With DFT-PBEsol, we obtain for copper(II) oxide (CuO) (space group P42/mmc) a unit-cell parameter a of 2.898 Å, a unit-cell parameter c of 5.101 Å, a mass per unit volume of 6.166 g cm⁻³ and an avg. NN distance rNN of 1.930 Å. Measurements on CuO (tenorite, C2/c) find a density of 6.4 g/cm³.
Calculations on TaNbO5 (space group Pm) (+1% uniaxial strain along [001]) with DFT-PBEsol (remark: doubtful) yield a direction-averaged hole mass mh (harmonic mean) of 2.064 m₀.
With PET-MAD-S 1.6 (machine-learned potential), we obtain for LiPN2 (space group I-42d) (-1.5% biaxial strain in the (001) plane, other dimensions held) a strain energy of 3.746 meV per atom and an average in-plane stress (tensile positive) of -4.459 GPa.
With DFT (r2SCAN), we obtain for SnSi2C3 (space group Imm2) a direction-averaged hole mass mh (harmonic mean) of 0.571 m₀.
With DFT (r2SCAN), we obtain for PtMoSe3Te (space group P3m1) (remark: doubtful: it includes the strain energy of another functional's geometry) an E_form of -0.20 eV/atom.
Calculations on an atomically thin sheet of ZIS (ZnIn2S4) (uniaxial ε = +1.5% along the shortest lattice translation) with TPSS (remark: doubtful) yield an E_vac − EF of 6.46 eV.
With hybrid DFT (HSE06), we obtain for silicon diselenide (SiSe2) (space group P-3m1) a theoretical minimum direct energy gap of 1.869 eV.
With PET-OMAD-S (machine-learned potential), we obtain for ordered Ta0.5Nb0.5N (space group Imm2) (remark: without LO-TO splitting) a top zone-centre optical mode of 550 cm⁻¹.
Calculations on Ti3Nb2Cr3N8 (space group Pm) ((010) plane strained biaxially by +1.2%) with DFT-PBEsol yield an average volume per atom of 9.4 Å3/atom.
With DFT (r2SCAN), we obtain for LiSc2Ga2 (space group P4/mbm) ((100) plane strained biaxially by +1.2%) a theoretical band gap of 0.00 eV.
With r²SCAN+rVV10, we obtain for molybdenum diboride (MoB2) (space group P63/mmc) (remark: doubtful: it includes the strain energy of another functional's geometry) an E_form of -0.35 eV/atom. As measured, MoB2 (hexagonal, P6/mmm) has a formation enthalpy of -96.2 kJ/mol, or -0.332 eV/atom (298 K).
With DFT-PBEsol, we obtain for MnCoNi6 (space group P4/mmm) (-0.8% biaxial strain in the (001) plane) an out-of-plane strain ε⊥ for the (001) orientation of 0.870 %.